{"compound": "a-InGaZnO4", "system": "O atom (neighbours Ga at 1.84 Å (which has 4 O), Zn at 1.91 Å (4 O), Zn at 1.91 Å (4 O); 3.47 Å from the defect) at an O vacancy holding one H (charge -1; as H on metal; the missing O was bonded to 2 Ga and 1 Zn; nearest metals In at 2.0 Å, In at 2.1 Å, In at 2.4 Å, Ga at 2.8 Å and Ga at 3.5 Å)", "method": "DFT (r2SCAN)", "remark": "such values missed their lab check; a learned potential made the glass; it may ionize in a larger cell; metals trap two of the electrons, and in HSE06 such forms are almost never as stable as charge +1", "C_Q(¹⁷O) [MHz]": 4.54, "asymmetry parameter η of the electric field gradient tensor": 0.67}
{"compound": "amorphous Si2N2O substrate exposing 1.7 NH2, 3.4 OH and 3.4 NH sites per square nanometer", "system": "reaction Ru(tmm)(CO)3 → RuC7H6O3* (in which the surface's Si-N bond parts; Ru(tmm)(CO)3 = tricarbonyl(trimethylenemethane)ruthenium), 1.18 nm² cell, gas at 10 Pa", "method": "transition-state theory on HSE06-D3(BJ)//r2SCAN+rVV10", "remark": "r2SCAN+rVV10 missed its lab check on sticking probabilities; its edge-sharing tetrahedra may be unusually reactive; one patch of a glass that a learned potential made; the slab has a lower form; with estimated vibrations", "lg(k/s⁻¹) for the reaction starting from the adsorbed state, 250 °C": -8.6}
{"compound": "reaction Co(iPr-dad)2(g) → Co(s) + 10/3 CH3CHCH2(g) + 4 HCN(g) + 2 CH4(g)", "system": "iPr-dad: 1,4-diisopropyl-1,4-diazabutadiene", "method": "r2SCAN+rVV10//rev-vdW-DF2", "remark": "this method missed its lab check, putting depositions too far uphill", "ΔE_elec of reaction [eV]": 7.05, "Gibbs reaction energy at 200 °C, all gases at 1 bar each [eV]": -0.40, "Gibbs reaction energy at 300 °C, all gases at 1 bar each [eV]": -1.79, "Gibbs reaction energy at 400 °C, all gases at 1 bar each [eV]": -3.17}
{"compound": "gallium nitride", "system": "Al–H complex (Al_Ga–H_i), charge +1, atom: Al with 4 N at 1.87 to 1.90 Å, part of the defect", "method": "HSE06 ΔSCF on r2SCAN geometries", "remark": "such values missed their lab check, which had only other elements", "Al 2p BE shift referenced to the aluminum-on-gallium defect with charge 0 [eV]": 0.40}
{"compound": "an isolated pair of neutral Li atoms", "system": "lowest electronic state found, head-on collision, by centre-of-mass energy", "method": "scalar-relativistic ωB97M-V", "remark": "not checked against measurements", "r_min at 1000 eV [Å]": 0.0860}
{"compound": "gas-phase reaction Zr(OMe)4 + HF → ZrF(OMe)3 + MeOH", "method": "CCSD(T)//PBE0-D3(BJ)", "remark": "not checked against measurements", "enthalpy of reaction at 298 K [kJ mol⁻¹]": -42.1}
{"compound": "elementary step Al(CH3)2* + NiCl2* → Al(CH3)2Cl* + NiCl* on Al/Ni-terminated NiAl(110)", "method": "optB88-vdW//rev-vdW-DF2", "remark": "this method puts whole depositions too far uphill", "energy change of the surface reaction, each species adsorbed on its own [eV]": -0.12}
{"compound": "gaseous Nb(OH)⁻", "system": "quartet, anion of: hydroxoniobium", "method": "ωB97X-D3(BJ)", "Nb–O distance [Å]": 1.954}
{"compound": "argutite (germanium dioxide)", "system": "N–H complex (N_O–H_i), charge +1, spin 1/2, about Cs symmetry, nucleus: Ge with 5 O at 1.82 to 2.05 Å and 1 N at 1.90 Å, 1.9 Å from the atom with the most spin, mean of 2 alike", "method": "hybrid DFT (HSE06)", "remark": "the isotropic part lacks core polarization", "isotropic ⁷³Ge hyperfine constant [MHz]": 21.5, "⁷³Ge dipolar hyperfine constant T (A∥ = a_iso + 2T) [MHz]": 0.48}
{"compound": "a free-standing (110) film of 8 cation layers cut from monoclinic (P21/c) HfO2", "system": "with 1 NH3 taken up on each face per 38 Å² cell", "method": "LDA on r2SCAN+rVV10 geometries", "remark": "not checked against measurements; sensitive to the arrangement of H", "vacuum-level difference ΔE_vac between the two sides (absolute value) [eV]": 0.00}
{"compound": "Mo(110) (clean surface)", "system": "surface Mo atom (bonded to 10 Mo, and to Si of the adsorbate; level with the adsorbate-free surface's top heavy atom; one of 2 alike) beside the adsorbed product of the step SiMe3* → SiMe2* + Me* (earlier: SiMe3(NMe2) dissociates at its bond to NMe2), coverage 0.89 per nm²", "method": "RPBE ΔSCF on r2SCAN+rVV10 geometries", "remark": "its lab check passed, but had no case like this; the product may have lower forms", "Mo 3d5/2 binding energy (referenced to the Fermi level, calibrated to one measured line) [eV]": 227.62, "Mo 3d5/2 chemical shift referenced to the substrate's own Mo 3d5/2 line [eV]": -0.28}
{"compound": "gas-phase reaction AlF3 + H2O → AlF2(OH) + HF", "method": "transition-state theory on CCSD(T)//PBE0-D3(BJ)", "remark": "not checked against measurements; the saddle lies below the separated products; the barrier from the reactants' complex may be much higher", "log10 k_eff (s⁻¹) per molecule at 100 Pa co-reactant pressure and 200 °C": 1.7, "log10 k_eff (s⁻¹) per molecule at 100 Pa co-reactant pressure and 300 °C": 2.0, "log10 k_eff (s⁻¹) per molecule at 100 Pa co-reactant pressure and 400 °C": 2.3}
{"compound": "a-InGaZnO (In:Ga:Zn = 2:1:1)", "system": "O atom (bonded to 3 In and 1 Ga; 3.30 Å from the defect) at interstitial H (charge -1; as a hydroxyl; nearest metals Ga at 2.5 Å, Ga at 2.6 Å, In at 2.7 Å, In at 2.7 Å and In at 2.8 Å)", "method": "DFT (r2SCAN)", "remark": "such values missed their lab check; a learned potential made the glass; metals trap two of the electrons, and in HSE06 such forms are almost never as stable as charge +1; includes a lasting rearrangement of the glass", "C_Q(¹⁷O) [MHz]": -3.34, "asymmetry parameter η of the electric field gradient tensor": 0.50}
{"compound": "α-cristobalite SiO2(101) slab with single (Q3) silanols at a coverage of 4.9 nm⁻²", "system": "F atom (in F5W; bonded to W; accepting an H bond from O; one of 5 alike) of the adsorbed product of the step O-H* + WF6 → O-WF5* + HF, coverage 0.61 per nm²", "method": "r2SCAN ΔSCF on r2SCAN+rVV10 geometries", "remark": "not checked against measurements; the product may have lower forms; less sure, as electrons probably drifted into a level that the hole pulls down", "F 1s core-level shift (CLS) from the line of F bound to W in gas-phase WF6 [eV]": -1.25, "screening contribution to the F 1s binding energy shift with respect to F bound to W in gaseous WF6 [eV]": -0.80}
{"compound": "WAl5", "space_group": "P6322", "system": "(10-12) surface, outer planes as cut: Al2/AlW/Al2/AlW at depths of 0.0/0.5/1.0/1.5 Å", "method": "optB88-vdW//rev-vdW-DF2", "remark": "not checked against measurements", "surface energy per unit area (at mid-range chemical potentials) [J/m²]": 2.0}
{"compound": "isolated slab with 6 metal-atom layers built from bulk antipolar Pbca ZrO2 in the (001) orientation", "system": "indexed on a 10.1 × 5.3 × 5.1 Å cell, at +1.5% biaxial strain, bare", "method": "r2SCAN+rVV10", "remark": "not checked against measurements", "eff. coordination no., cation layer 1 from the surface, avg. of both faces": 5.0, "eff. coordination no., cation layer 2 from the surface, avg. of both faces": 6.8, "eff. coordination no., cation layer 3 from the surface, avg. of both faces": 6.7}
{"compound": "a-InGaZnO (In:Ga:Zn = 1:4:1)", "system": "In atom (bonded to 6 O; 2.25 Å from the defect) at an O vacancy holding one H (charge +1; as H on metal; the missing O was bonded to 1 In and 2 Ga; nearest metals Ga at 1.7 Å, Ga at 1.9 Å, In at 2.2 Å, Ga at 3.4 Å and In at 3.4 Å)", "method": "LAK on r2SCAN geometries", "remark": "such values missed their lab check, which had only other elements; a learned potential made the glass; the sign means little, as η is near 1", "QCC C_Q for In-115 [MHz]": 171}
{"compound": "CO2 on a β-Si3N4(0001) substrate with NH2 and NH areal densities of 6.0 and 6.0 nm⁻², respectively", "system": "coverage 0.67 per nm², intact", "method": "rev-vdW-DF2//r2SCAN+rVV10", "remark": "not checked against measurements", "electronic adsorption energy ΔE_ads, exothermic negative [eV]": -0.21}
{"compound": "adsorbed CH3N(C)CH2CN(CH2)CH3 on Ni(111)", "method": "rev-vdW-DF2", "Bader net charge Q_ads [e]": -0.62, "adsorbate-induced work function change, one adsorbate per 0.85 nm² [eV]": -1.75, "highest harmonic vibrational frequency of the adsorbate [cm-1]": 3036}
{"compound": "Ru(0001) slab with an ordered (2×2) overlayer of O adatoms in threefold hcp positions (¼ monolayer)", "system": "Cl atom (in Cl3Ti; bonded to Ti) of reacted TiCl4 (split into Cl3Ti (on O and Ru) and Cl (on Ru)), coverage 0.99 per nm²", "method": "RPBE ΔSCF on r2SCAN+rVV10 geometries", "remark": "not checked against measurements; other products may be lower", "Cl 2p3/2 BE shift (after adding the work function of the surface without adsorbates, reference: Cl attached to Ti in TiCl4 vapor) [eV]": -2.75}
{"compound": "zinc-blende InP", "space_group": "F-43m", "system": "As on In's site, charge 0, atom: P with 1 As at 2.51 Å and 3 In at 2.57 Å, 2.5 Å from the defect", "method": "DFT (r2SCAN)", "ground-state partial charge on phosphorus from Bader analysis [e]": -0.71, "Bader charge difference Δq of P (defective minus pristine crystal) [e]": 0.11}
{"compound": "reaction Rh(hfac)(CO)2(g) + 5/4 N2H4(g) → Rh(s) + CF3CHO(g) + 2 HCN(g) + 3 CO(g) + 1/4 N2(g) + 3 HF(g)", "system": "hfac: hexafluoroacetylacetonate", "method": "rev-vdW-DF2", "remark": "this method missed its lab check, putting depositions too far uphill", "ΔE_elec of reaction [eV]": 3.43, "Gibbs reaction energy at 200 °C, all gases at 1 bar each [eV]": -2.42, "Gibbs reaction energy at 300 °C, all gases at 1 bar each [eV]": -3.51, "Gibbs reaction energy at 400 °C, all gases at 1 bar each [eV]": -4.60}
{"compound": "a-InGaZnO (In:Ga:Zn = 2:1:2)", "system": "O atom (bonded to 3 Zn at 1.90 to 1.92 Å), defect-free, quenched sample 2", "method": "LAK on r2SCAN geometries", "remark": "such values missed their lab check; a learned potential made the glass", "C_Q(¹⁷O) [MHz]": 3.02}
{"compound": "the gas-phase oxygen transfer MoO2Cl2 + CO → MoOCl2 + CO2", "method": "PBE0-D3(BJ)//ωB97X-D3(BJ)", "remark": "the same calculation in ωB97M-V missed its lab check on activation energies", "ΔH‡ (298 K, singlet path, vs. separated reactants) [kJ mol⁻¹]": 98.3}
{"compound": "gas-phase electron-impact dissociative ionization e + MoBr(CO)3 → MoBr(CO)2⁺ + CO + 2e", "method": "PBE0-D3(BJ)//ωB97X-D3(BJ)", "remark": "not checked against measurements; a ground state's spin is unsure", "thermochemical onset at 0 K [eV]": 9.84}
{"compound": "transformation of HCl plus SiH2(GeH3)2 into SiH2Cl(GeH3) plus GeH4 under aqueous conditions", "system": "undissociated molecules at 1 mol/L in pure water, no explicit solvent", "method": "DLPNO-CCSD(T)/CBS//B3LYP-D4 plus ωB97M-V/SMD solvation", "remark": "checked against only a few measurements", "Gibbs free energy change for the reaction at 25 °C [kJ mol⁻¹]": -66.2}
{"compound": "Cl substituting for Se in free-standing monolayer 1T-SnSe2", "method": "hybrid DFT (HSE06)", "remark": "a carrier spreads over the cell; such sites, shapes and spins missed their lab check", "spin magnetic moment per supercell, charge state 0 [μ_B]": 1, "minimum Cl–Sn distance for defect charge 0 [Å]": 2.82, "Cl Bader charge, charge state 0 [e]": -0.67}
{"compound": "orthorhombic nickel monosilicide", "space_group": "Pnma", "system": "Zn_i migration, axes b < a < c", "method": "DFT (r2SCAN)", "remark": "not checked against measurements", "E_m along [010] [eV]": 1.37, "E_m in the (100) plane [eV]": 1.57, "migration barrier in all three dimensions [eV]": 1.77, "solution energy at the highest saddle point, relative to bulk Zn [eV]": 3.70}
{"compound": "oxygen interstitial (O_i) in a-In-Ga-Zn-O with In:Ga:Zn = 1:3:6", "system": "at a site where it rests at charge 0 as a peroxide ion, with O bonded to Ga at 1.92 Å, Zn at 2.02 Å, and O bonded to Zn at 2.05 Å, Zn at 2.06 Å, In at 2.65 Å, Fermi level at the conduction band minimum, against ½O2", "method": "HISS", "remark": "a learned potential made the glass; not checked against measurements, and a related check on crystals missed; a single hole may be bound too weakly; one site in one model", "defect formation energy, q = -1 [eV]": -0.02}
{"compound": "gas-phase oxidative addition WCp2 + H2O → WHCp2(OH)", "method": "ωB97M-V//ωB97X-D3(BJ)", "remark": "this method missed its lab check on transition metals' reaction enthalpies; strong spin-orbit coupling is left out", "ΔH_rxn at 298 K [kJ mol⁻¹]": -136.3, "ΔG_r at 1 bar and 100 °C [kJ mol⁻¹]": -70.1, "ΔG_r at 1 bar and 200 °C [kJ mol⁻¹]": -52.9, "ΔG_r at 1 bar and 300 °C [kJ mol⁻¹]": -35.8, "ΔG_r at 1 bar and 400 °C [kJ mol⁻¹]": -19.0}
{"compound": "gaseous WF6(PMe3)", "method": "PBE0-D3(BJ)", "electric dipole moment [D]": 7.46, "E(HOMO) [eV]": -8.30, "theoretical HOMO-LUMO separation [eV]": 5.35, "E_ZPE [kJ mol⁻¹]": 341.4, "standard molar entropy at 298 K [J/(mol K)]": 518, "harmonic frequency of the strongest IR band [cm-1]": 668}
{"compound": "dissociative ionization of gaseous TiO(OH) into Ti(OH) + O⁺ + 2 e⁻ by electron impact", "method": "CCSD(T)//ωB97X-D3(BJ)", "remark": "not checked against measurements; a large triples correction; a ground state's spin is unsure", "thermochemical onset at 0 K [eV]": 20.65}